Computed values

When PtCu$_{4}$ (R-3m) is calculated with MACE-MPA-0 (machine-learned potential), the elastic constant C$_{44}$ is 49.82 GPa, the VRH Poisson's ratio is 0.331, the polycrystalline longitudinal sound velocity is 4.541 km/s, the speed of sound (shear waves, polycrystal) is 2.284 km/s and the Debye temperature Θ$_{D}$ from the average sound velocity is 324.4 K.
When V$_\text{Si}$ (q = 0) (next to 2 Mo, 5 Si and 3 W) in WMo$_{2}$Si$_{6}$ (C222) (cell size N$_{atoms}$ = 36) is calculated with GGA-PBEsol, the average nearest-neighbor outward relaxation at the defect site is -0.059 angstrom and the max. displacement of host atoms is 0.183 angstrom.
When HfZrTi2O8 (Imm2) is calculated with DFT-LDA (remark: doubtful: it includes the strain energy of another functional's geometry), the energy relative to the composition-weighted average of HfTiO$_{4}$ and ZrTiO$_{4}$ in their I41md forms is 0.133 meV per atom.
When the (11-20) surface of GeSnSSe (R3m) (6.0 Å film) is calculated with r²SCAN, the calculated E$_{g}$^dir is 1.461 eV.